First-principles data

With PBEsol, we obtain for TaZrC (P3m1, no. 156) a near-Fermi-level density of states (DOS, window half-width ≈ 0.4 eV) of 0.772 states/eV per atom.

Calculations on Mg2GeO4 (P-3m1, no. 164) (+1.6% [11-20] uniaxial strain) with r2SCAN+D3(BJ) yield a hole effective mass (harmonic mean over directions) of 6.917 m₀.

Calculations on PbBr2 (P63mc, no. 186) with rev-vdW-DF2 (remark: without LO-TO splitting) yield a top zone-centre optical mode of 143 cm^-1.

With PBE, we obtain for BaMn8P4 (C2/m, no. 12) a cell length a of 14.24 angstrom, a length of lattice vector b of 3.737 angstrom, a unit-cell edge length c of 10.06 angstrom and a lattice angle β of the conventional cell of 134.8 °.

With PBE0, we obtain for Al2NP (P3m1, no. 156) a calculated E_g of 1.3 eV.

With PET-OMAD-S (machine-learned potential), we obtain for ZrNb2CN2 (P3m1) a lowest optical phonon frequency at Γ (imaginary shown as negative) of 114.1 cm^-1.

With revTPSS, we obtain for Zr3Ge3N8 (R3, no. 146) a conduction-band effective mass of 1.93 m₀.

With PET-OMAD-S+D3(BJ) (machine-learned potential), we obtain for a freestanding sheet of SnS2 a mean in-plane stiffness (2D Young's modulus) of 66.82 N/m.

Calculations on double perovskite LiSr2ReO6 (Fm-3m, no. 225) (+2% [111] uniaxial strain) with r2SCAN yield a volume of 12 Å3/atom.

With r2SCAN, we obtain for Ba3B2As4 (P212121) a hole effective mass (harmonic mean over directions) of 1.690 m₀.

Calculations on Ni3Sn2Sb2 (C2/m) (-0.5% uniaxial strain along [001]) with PBE yield a longest Sb–X distance (X = first-shell neighbor) of 2.729 angstrom and a mean ε_trans of 0.160 %.

With PET-MAD-S 1.6+D3(BJ) (machine-learned potential), we obtain for α-CsSnI3 a polycrystalline longitudinal sound velocity of 2.491 km/s, a shear sound speed (polycrystalline) of 1.384 km/s and a Debye temperature from elastic constants of 127.2 K.

With PBE, we obtain for SrFI (P63/mmc, no. 194) a ΔE_f of -2.8 eV atom⁻¹.

With CHGNet 0.3.0+D3(BJ) (machine-learned potential), we obtain for ScIn2GaN4 (Cmmm, no. 65) a volume of 12 Å3/atom.

Calculations on In3Al4P3As4 (R3m, no. 160) (P = 1.5 GPa) with GFN1-xTB (tight binding) yield a volume of 23 Å3/atom.

Calculations on CrTaS4 (P-6m2, no. 187) (+4.5% equibiaxial strain in (0001)) with PBE yield a near-Fermi-level density of states (DOS, window half-width ≈ 0.2 eV) of 0.592 states/eV per atom.